First-principles data

The (10-1) surface of HfTi5C3 (C2/m) was studied in r²SCAN, where its specific surface energy equals 2.57 J/m2.

The (001) surface of Ag2CuSnS4 (I-42m) was studied in r²SCAN+rVV10, where its specific surface energy equals 0.64 J/m2.

tetragonal Sn₄In₇Cd₄CrAs₁₆(105) surface (I4̄) was studied in r²SCAN+rVV10, where its specific surface energy equals 0.79 J/m2.

Within r²SCAN+rVV10, tetragonal NaCsTe(001) surface (P4/nmm) is found to have a specific surface energy of 0.18 J/m2.

Within r²SCAN, the (110) surface of Y2Cu2In (P4/mbm) is found to have a specific surface energy of 1.33 J/m2.

Within r²SCAN+rVV10, the (10-14) surface of UZrC2 (R-3m) is found to have a specific surface energy of 1.76 J/m2.

The (100) surface of CaLa2S4 (I-42d) was studied in r²SCAN+rVV10, where its specific surface energy equals 0.85 J/m2.

Within r²SCAN, cubic OsTcV₂(111) surface (Fm3̄m) is found to have a specific surface energy of 3.19 J/m2.

monoclinic ordered Hf₀.₂₅Ti₀.₇₅O₂(113̄) surface (P2/c) was studied in r²SCAN, where its specific surface energy equals 1.10 J/m2.

Within r²SCAN, rhombohedral PbGeB₂O₆(101̄4) surface (R3̄) is found to have a specific surface energy of 0.59 J/m2.

Within r²SCAN, rhombohedral WMg₃O₆(0001) surface (R3) is found to have a specific surface energy of 1.03 J/m2.

Within r²SCAN, orthorhombic Mo₂WTi₃B₄(031) surface (Amm2) is found to have a specific surface energy of 3.26 J/m2.